Simulation summary

LAK gives LiFeF4 (space group I-4) a calculated electronic band gap of 4.00 eV.
HSE06 predicts that In2B3P4As (space group R3m) (remark: doubtful) has a calculated electronic band gap of 0.26 eV.
DD-r2SCANH predicts that pyrite-type GeN2 has a calculated electronic band gap of 3.99 eV.
PBEsol predicts that BaAlAs2O8 (space group P-3m1) (same cell size and shape as BaAlP2O8) has a calculated electronic band gap of 0.00 eV.
WC gives CdZn3S2Se2 (space group Amm2) (on the lattice of MgZn3S2Se2) a calculated electronic band gap of 1.11 eV.
evGW0@r2SCAN predicts that ordered Ga0.2Al0.8N (space group Immm) (under 9 GPa) has a calculated electronic band gap of 5.33 eV.
HSE06 gives Y4Pd3PtBi4 (space group P-43m) a calculated electronic band gap of 0.00 eV.
DSH+SOC gives BaSrSn2N4 (space group I-4) (under uniaxial strain of +1% in the [110] direction) a calculated electronic band gap of 2.66 eV.